Calculated properties

[DFT-PBEsol] MoNbGe4 (Pmc2_1, no. 26), neutral Nb interstitial, supercell size: 24 atoms: density of states within about 0.4 eV of the Fermi level = 0.282 states/eV per atom
[DFT (r2SCAN)] Al10MoNb (R-3, no. 148), neutral Mo on the Nb site, supercell size: 48 atoms: density of states within about 0.4 eV of the Fermi level = 0.201 states/eV per atom